| formula | symmetry | functional | formation energy [eV/atom] |
|---|---|---|---|
| Cs2HfP2 | Ibam | PBE | -0.71 |
| baddeleyite-type NbON | P21/c | r2SCAN | -2.00 |